Computed values

compound & method & remark & result \\
\hline
tetragonal ZnF₂(100)/tetragonal AlInP₂(112) [zincblende (110)] interface & r2SCAN+rVV10 & - & interfacial work of separation 1.39 J m-2; shortest interatomic distance across the interface 1.81 Å; interface dipole potential -0.40 eV \\
tetragonal ZrO₂(001)/orthorhombic Rb₂Se₃(010) interface & r2SCAN+rVV10 & - & interfacial work of separation 0.49 J m-2; shortest interatomic distance across the interface 2.79 Å; interface dipole potential 2.54 eV \\
cubic ZrN(100)/rhombohedral Ga₃PO₇(112̄0) interface & r2SCAN+rVV10 & this method failed a lab check: work of separation & interfacial work of separation 2.60 J m-2 \\
Pm-3m ScRh3(111) on C2/c ZnSiO3(100) & r2SCAN+rVV10 & this method failed a lab check: work of separation & interfacial work of separation 2.51 J m-2 \\
orthorhombic BaZnF₄(110)/trigonal CaZn₂P₂(101̄1) interface & r2SCAN+rVV10 & - & interfacial work of separation 0.89 J m-2; shortest interatomic distance across the interface 2.11 Å; interface dipole potential 0.06 eV \\
orthorhombic GeS(100)/cubic InAs(110) interface & r2SCAN+rVV10 & - & interfacial work of separation 0.33 J m-2; shortest interatomic distance across the interface 3.12 Å; interface dipole potential 0.04 eV \\
Pnma YScO3(100) on F-43m ScPtSb(110) & r2SCAN+rVV10 & - & interfacial work of separation 1.29 J m-2; shortest interatomic distance across the interface 2.01 Å; interface dipole potential -0.39 eV \\
oP₁₀-CrB₄(001)/cubic PbS(110) interface & r2SCAN+rVV10 & this method failed a lab check: work of separation & interfacial work of separation 1.49 J m-2 \\
monoclinic ZrO₂(111̄)/tetragonal Sr₃SiO₅(101) interface & r2SCAN+rVV10 & - & interfacial work of separation 2.05 J m-2; shortest interatomic distance across the interface 1.99 Å; interface dipole potential 1.79 eV \\
MAX-phase Ti₂AlN(0001)/trigonal Rb₂PtC₂(112̄0) interface & r2SCAN+rVV10 & this method failed a lab check: work of separation & interfacial work of separation 1.65 J m-2 \\
cubic InAs(110)/half-Heusler YNiSb(110) interface & r2SCAN+rVV10 & - & interfacial work of separation 1.79 J m-2; shortest interatomic distance across the interface 2.47 Å; interface dipole potential 0.73 eV \\
α-Th(110)/zinc-blende ZnTe(110) interface & r2SCAN+rVV10 & this method failed a lab check: work of separation & interfacial work of separation 1.74 J m-2 \\
tetragonal TlInSe₂(110)/zircon-type ZrSiO₄(100) interface & r2SCAN+rVV10 & - & interfacial work of separation 0.35 J m-2; shortest interatomic distance across the interface 2.73 Å; interface dipole potential 0.03 eV \\
Pb(111)/WC-ended W₂C(110) & r2SCAN+rVV10 & - & interfacial work of separation 1.73 J m-2; W_adh (upper limit 2 × metal surface energy) 0.93 J m-2; contact angle 0 degrees; interface spacing 2.08 Å \\
Pm-3m Ba3SnO(100) on P-4m2 InGaAs2(100) [zincblende (110)] & r2SCAN+rVV10 & this method failed a lab check: work of separation & interfacial work of separation 1.20 J m-2 \\
tetragonal W₅Si₃(100)/orthorhombic AlGaN₂(010) [wurtzite (10-10)] interface & r2SCAN+rVV10 & this method failed a lab check: work of separation & interfacial work of separation 1.92 J m-2 \\